DFT results

## Bi₈PdZnRh₂ (I4/mmm)
r2SCAN results
remark: doubtful
density of states N(E) averaged over approximately EF ± 0.4 eV: 0.340 states/eV per atom
RhPdBi₄–RhZnBi₄ mixing energy (P4/mmm endmembers as reference): -15.57 meV per atom

## Zn₂CdO₃ (I4̄m2), Fe atom occupying a Zn lattice site (Fe(Zn)), substituted fraction x = 1/10
PBEsol+SOC results
remark: doubtful: the moment doesn't fit the electron count, so bands are partly filled on this k-mesh
total spin moment per cell: 4.813 μ_B
largest local magnetic moment (spin contribution): 3.798 μ_B
maximum absolute local orbital moment: 0.023 μ_B

## Sr4Ca3Au2 (C2/m)
HSE06 results
theoretical band gap Eg: 0.0 eV

## PtSrPoO₆ (P312)
PBEsol results
remark: doubtful
average ε∞: 6.937
orientationally averaged refractive index in the long-wavelength limit: 2.634

## cubic Zn₃N₂, Cu atom occupying a Zn lattice site (Cu(Zn)), substituted fraction x = 1/24
r2SCAN results
a: 9.715 Å
relative change in volume per atom: -0.023 %

## AlCu₃La₂ (P6₃/mmc), (101̄0) surface plane, t_film = 4.8 Å
vdW-DF3-opt1 results
remark: doubtful: it includes the strain energy of another functional's geometry
surface energy: 1.1 J/m²

## AlRhIrCa₂ (Imm2)
PET-MAD-S 1.6 (machine-learned potential) results
bulk modulus K: 84 GPa

## Ga2Al5Sb7 (R3m), neutral Sb vacancy (site 7 of 7), 42-atom cell, from the pure elements
r2SCAN+D3(BJ) results
formation energy: 4.0 eV

## Ni₈CoFe (P4/m)
EAM (force field) results
volume: 11 Å^3/atom

## Sn₂Tl₂S₃ (C2/c), neutral Sn monovacancy (V(Sn)), relative to the pure elements, supercell of 28 atoms
OFR2 results
remark: doubtful: it includes the strain energy of another functional's geometry
formation energy: 1.4 eV

## InAu₃Pd (Cmcm), (110) surface plane, t_film = 8.0 Å
PBEsol results
surface energy: 1.3 J/m²

## Sb2CrS6 (C2/m), sheet, 1 layer
r2SCAN+rVV10 results
density of states N(E) averaged over approximately EF ± 0.2 eV: 0.383 states/eV per atom
spin polarization near EF: -21.69 %
largest local magnetic moment (spin contribution): 2.741 μ_B